Calculated properties

Within DFT (r2SCAN), a Zn atom (bonded to 4 O; 3.39 Å from the defect) at an O vacancy holding one H (charge -1; as H on metal; the missing O was bonded to 2 In, 1 Ga and 1 Zn; nearest metals Ga at 1.7 Å, Zn at 2.6 Å, In at 2.6 Å, In at 3.0 Å and Zn at 3.4 Å) in amorphous InGaZnO4 of low density (4.75 g/cm³) (remark: not checked against measurements; a learned potential made the glass; it may ionize in a larger cell; metals trap two of the electrons, and in HSE06 such forms are almost never as stable as charge +1; includes a lasting rearrangement of the glass; without the cell's charged background, about 0.2 eV higher per unit of positive charge; with the core hole its sign may differ) is found to have a Zn 1s binding energy shift in the initial-state approximation, relative to the Zn mean in the pristine film of 0.32 eV and an initial-state Zn 1s core-level binding energy shift relative to the same atom in the defect-free structure of -0.09 eV.